DFT results

Formula; Space group; System; Method; Remark; Result
Fe2C; Pbcm; (010) surface, 9.7 Å film; GAM; -; "average DOS within approximately ±0.2 eV of the Fermi level 0.631 states/eV per atom; spin polarisation of the electronic states near the Fermi level -37.27 %; maximum local spin moment 3.057 μ_B"
K₂RbFrBr₂Cl₂; P2/m, #10; -; PET-MAD-S 1.6 (machine-learned potential); -; formation enthalpy -2.12 eV atom⁻¹
TaRu3B; Pm-3m; neutral Ru interstitial, 40-atom cell, from the pure elements; r2SCAN+SOC; doubtful: it includes the strain energy of another functional's geometry; energy of formation 3.94 eV
Pd₄CuO₈; R3m, #160; -; DFT (PBEsol); -; "Cu₅O₈–Pd₅O₈ mixing energy (F4̄3m endmembers as reference) -1.316 meV per atom; Poisson's ratio (Hill) 0.457; longitudinal acoustic velocity (polycrystalline average) 4.651 km/s; transverse acoustic velocity v_T in polycrystalline form 1.304 km/s; elastic-constant Debye temperature T_D 192.4 K"
cubic BiK₃; -; -; DFT (PBEsol); -; "calculated maximum gap around the Fermi energy 0.256 eV; calculated energy separation between the highest filled and lowest empty states 0.256 eV"
RaSb₂O₆; P3̄1m, #162; Ge atom occupying a Sb lattice site, 1/12 substitution; DFT (r2SCAN); -; "calculated maximum gap around the Fermi energy 3.377 eV; calculated energy separation between the highest filled and lowest empty states 0.000 eV"
Sb₆SeTe₈; C2/m, #12; two-dimensional crystal, thickness 1 layer; rev-vdW-DF2; -; electron effective mass m* 0.10 mₑ
A15 SnNb₃; Pm3̄n, #223; Bi atom occupying a Nb lattice site, 1/24 substitution; DFT (PBEsol); -; average DOS within approximately ±0.4 eV of the Fermi level 0.912 states/eV per atom
ordered Zr₀.₅Ti₀.₅Te₂; P2/m, #10; Bi atom occupying a Te lattice site (next to 1 Ti and 2 Zr), 1/16 substitution; rVV10; -; average DOS within approximately ±0.4 eV of the Fermi level 0.528 states/eV per atom
LiH₂OCl; Pmma, #51; P atom occupying an O lattice site, 1/8 substitution; BLYP; doubtful: it includes the strain energy of another functional's geometry; substitution energy 5.19 eV
Cu₂GeS₃; Imm2, #44; -; optB88-vdW; -; average DOS within approximately ±0.4 eV of the Fermi level 0.145 states/eV per atom
BaSiF₆; Fm3̄m, #225; neutral Ba self-interstitial, 32-atom supercell; DFT (PBEsol); -; "calculated maximum gap around the Fermi energy 6.484 eV; calculated energy separation between the highest filled and lowest empty states 0.666 eV"
Rb₂Cs₂OAt₂; I4/mmm, #139; (1 0 0) facet, film 5.7 angstroms in thickness; DFT (LDA); -; ionization potential 3.25 eV
Al₂BaGe₂; I4/mmm, #139; (1 0 1) facet, film 4.0 angstroms in thickness; DFT (r2SCAN); -; ionization potential 4.24 eV
SnZrS₂Se₂; Cm, #8; neutral S on the Sn site, 24-atom supercell; DFT (r2SCAN); -; "average outward displacement of the defect's nearest neighbors -0.047 angstrom; maximum host-atom displacement 0.251 angstrom"
NiCs₂H₄; I4/mmm, #139; (1 0 0) facet, film 12.2 angstroms in thickness; DFT (r2SCAN); -; ionization potential 2.90 eV
In₂S₂Te; I4₁md, #109; P atom occupying a S lattice site, 1/12 substitution; hybrid DFT (HSE06); doubtful; "calculated maximum gap around the Fermi energy 1.698 eV; cell spin magnetic moment 0.999 μ_B; maximum local spin moment 0.315 μ_B"
Ir₃PuB₂; P6/mmm, #191; Pd atom occupying an Ir lattice site, 1/18 substitution; MACE-MPA-0 (machine-learned potential); -; substitution energy 0.62 eV
Pd₆ZrSb; P4/mmm, #123; -; PET-MAD-S 1.6 (machine-learned potential); -; mean atomic volume 16.3 Å3/atom
ordered PbS₀.₅Se₀.₃₇₅Te₀.₁₂₅; P1̄, #2; neutral Se vacancy (site 2 of 2), relative to the pure elements, supercell of 32 atoms; DFT (r2SCAN); -; energy of formation 2.63 eV
Cd5ZnS4Te2; P3m1; Br substituting for Te (site 2 of 2), 1 in 8; DFT (r2SCAN); -; "lattice parameter a 4.252 angstrom; lattice parameter c 21.06 angstrom; mean dopant–neighbour distance over the 4 closest atoms 2.913 angstrom; ΔV/V (per-atom volumes) 0.133 %"
ordered MoS₀.₅SeTe₀.₅; -; two-dimensional crystal; DFT (r2SCAN); doubtful; ionization potential 5.08 eV
CuAgNiCo₅; P2, #3; neutral Ni vacancy, relative to the pure elements, supercell of 32 atoms; DFT (r2SCAN); -; energy of formation 1.12 eV
TaFr₂Cl₆; Fm3̄m, #225; -; BLYP; doubtful: it includes the strain energy of another functional's geometry; formation enthalpy -1.67 eV atom⁻¹
Ir₂Ti₃Si₃; Cmcm, #63; neutral Si vacancy (next to 2 Ir and 7 Ti), relative to the pure elements, supercell of 48 atoms; hybrid DFT (HSE06); doubtful: it includes the strain energy of another functional's geometry; energy of formation 3.97 eV
Al₄Mn₈Ti₃Ta; Pm3̄m, #221; -; DFT (PBEsol); -; formation enthalpy -0.33 eV atom⁻¹
Mg₂Sr₂BaAs₄; C2/m, #12; -; DFT (PBEsol); -; Ba₃Mg₂As₄–Sr₃Mg₂As₄ mixing energy (C2/m endmembers as reference) 18.67 meV per atom
HfCoFeSi₂; I4̄m2, #119; Ga atom occupying a Co lattice site, 1/5 substitution; DFT (r2SCAN); -; substitution energy 1.99 eV
ZnCu₂Sr₂; Immm, #71; (1 0 0) facet, film 4.2 angstroms in thickness; DFT (PBEsol); -; surface energy 0.67 J m⁻²
Fe₂MgO₄; P2/m, #10; Mn atom occupying a Fe lattice site, 1/8 substitution; revPBE0; doubtful; "calculated maximum gap around the Fermi energy 2.920 eV; calculated energy separation between the highest filled and lowest empty states 2.920 eV"
Zn₂Pd₅Si; Pbam, #55; In atom occupying a Zn lattice site, 1/8 substitution; DFT (r2SCAN); -; average DOS within approximately ±0.4 eV of the Fermi level 0.290 states/eV per atom
Sn₂AuCu₂Ag; Cmcm, #63; (0 1 0) facet, film 18.9 angstroms in thickness; PET-OMat-S (machine-learned potential); -; surface energy 0.54 J m⁻²